{"compound": "ordered InP0.5As0.5", "space_group": "P-4m2", "system": "+2.25% equibiaxial strain in (001), other strain components zero", "method": "PET-OMat-S (machine-learned potential)", "energy relative to the unstrained cell [meV/atom]": 9.819, "mean in-plane stress, positive in tension [GPa]": 2.362}